Computed values

formula	space group	system	method	computed band gap [eV]	observed
Ba2MgP2	Cmc2_1	-	evGW@r2SCAN	1.69	-
MgCd2ZnSe4	Pm	at 2 GPa	evGW@r2SCAN	2.66	-
InSbSe3	Cmc2_1	+3% strain along [100], no Poisson relaxation	Hartree-Fock	5.31	unstrained InSbSe3 (α, orthorhombic): band gap = 1.1 eV
IrNi	P4/mmm	-	WC	0.00	-